Simulation summary

[r2SCAN+rVV10] freestanding (101)-oriented tetragonal Hf0.5Zr0.5O2 (P42/nmc) thin film with a thickness of 6 cation layers, indexed on a 3.6 × 3.6 × 5.2 Å cell, Hf/Zr in alternating planes, bare, 2 Lu_Hf + 1 V_O per 45 Å² cell, dopants in the middle layers (remark: not checked against measurements; the doped film is only metastable; includes a rearrangement of a face): lutetium dissolution energy (bixbyite Lu2O3 in, monoclinic HfO2 out) = -0.072 eV per Lu, magnitude of the doping-induced change in the vacuum-level step = 0.41 eV